Simulation summary

Calculations on the (101) surface of L10 FeNi (slab: large) with learned potential, on a structure that it relaxed and DFT didn't yield a COOH adsorption energy from a machine learning potential (structure relaxed with that potential, not DFT) of -0.98 eV, a HCOO adsorption energy from a machine learning potential (structure relaxed with that potential, not DFT) of -1.58 eV and a COOH adsorption energy minus HCOO adsorption energy from a machine learning potential on its own optimised structure without DFT reoptimisation of 0.60 eV.

Calculations on the (010) surface of monoclinic Al3 Fe4 in C2/m (slab: large) with learned potential, on a structure that it relaxed and DFT didn't yield a COOH adsorption energy from a machine learning potential (structure relaxed with that potential, not DFT) of -0.94 eV, a HCOO adsorption energy from a machine learning potential (structure relaxed with that potential, not DFT) of -1.29 eV and a COOH adsorption energy minus HCOO adsorption energy from a machine learning potential on its own optimised structure without DFT reoptimisation of 0.342 eV.